With DFT-PBEsol, we obtain for As2 In4 N1 P1 (space group P-42m, #111) a density of states N(E) averaged over approximately EF ± 0.2 eV of 0.106 states/eV per atom, a Hill shear modulus of 27.55 GPa, a VRH-averaged elastic modulus E of 73.16 GPa, a C11 of 96.86 GPa, a C12 of 57.89 GPa and a C13 of 57.51 GPa. Calculations on Ag3 Cu1 In2 (space group Pm, #6) with DFT-r2SCAN yield a lowest zone-center optical phonon frequency (negative if imaginary) of 55.82 1/cm. Calculations on O1-NiO2 (space group P-3m1) (-0.8% uniaxial strain along [1-100]) with r2SCAN+D3(BJ) yield an energy relative to the unstrained structure of 0.714 meV/atom and a uniaxial tensile stress (negative in compression) of -2.910 GPa. Calculations on La1 Pd1 Ru1 Y1 (space group F-43m, #216) with DFT-PBEsol yield an average volume per atom of 21.1 Å^3/atom.